Simulation summary

1. bare Ru(0001) slab, reaction MoCp2H2 → MoH(C5H5)2* + H* (MoCp2H2 = bis(cyclopentadienyl)dihydridomolybdenum), 1.01 nm² cell, gas at 10 Pa: transition-state theory on optB88-vdW//r2SCAN+rVV10 (remark: r2SCAN+rVV10 missed its lab check on sticking probabilities; a higher saddle may lie on the way; a lower path may exist; a structure isn't fully relaxed; crowded by its periodic images; the adsorbed molecule has a nearly broken bond; with estimated vibrations) lg(k/s⁻¹) for the reaction starting from the adsorbed state, 250 °C -1.4
2. aqueous [Co(C₂H₃N₃)₂(H₂O)₄]²⁺ ion, octahedral, quartet, ligand bound by 2 ring N, protonated at ring N ×2; ligand, in any protonation state: 1,2,4-triazole: B3LYP-D4/C-PCM with 12 explicit outer waters average distance between Co and the coordinating ring N of the ligand 2.107 Å, average cobalt–water bond length 2.168 Å, number of hydrogen bonds accepted from the solute by outer-shell water molecules 9, number of H-bonds accepted from outer-shell waters 4
3. reaction Ta(N(CH3)2)5* → Ta(N(CH3)2)4* + N(CH3)2* on N-terminated ε-TaN(10-11): harmonic transition-state theory on optB88-vdW//rev-vdW-DF2 (remark: the same calculation in rev-vdW-DF2 missed its lab check on barriers; no saddle, as the path falls straight to the products) log₁₀(k_−1/s⁻¹), reverse step, per site with θ = 1 for each reacting adsorbate, T = 300 °C -10.0, log10 of the reactive sticking probability at 300 °C 0.0
4. gas-phase dissociation SnH3(tBu) → SnH3 + tBu: B2GP-PLYP-D3(BJ)//ωB97X-D3(BJ) (remark: not checked against measurements) bond dissociation energy D_0 2.54 eV